Task: estimate the optB88-vdW//rev-vdW-DF2 result for SiF3 on CsCl-structured RuSi(110), mixed Ru/Si termination (remark: the same calculation in rev-vdW-DF2 missed its lab check).
Answer: formation energy referenced to gas-phase HF, SiH4 and H2 -5.01 eV

Task: estimate the r2SCAN+rVV10//rev-vdW-DF2 result for Ta(CH3O)(NH) adsorbed on (10-11)-oriented ε-TaN terminated by nitrogen atoms (remark: the same calculation in rev-vdW-DF2 missed its lab check).
Answer: energy of formation from Ta(s), CH4(g), H2O(g), NH3(g) and H2(g) -1.96 eV

Q: What does rev-vdW-DF2 give for the CHCHCHCHC adsorbate on Ru(10-15) (remark: this method missed its lab check)?
A: The reaction energy of formation from gaseous CH4 and gaseous H2 is 3.48 eV.

Task: estimate the rev-vdW-DF2 result for CH3NC(CH2)NCH3 adsorbed on Si-terminated CoSi2(111) precovered with 16.1 Si per nm² (1.12 nm² cell) (remark: this method missed its lab check on clean surfaces).
Answer: formation energy referenced to gas-phase CH4, NH3 and H2 3.97 eV and adsorption energy relative to that on the clean surface (positive = destabilized) 0.36 eV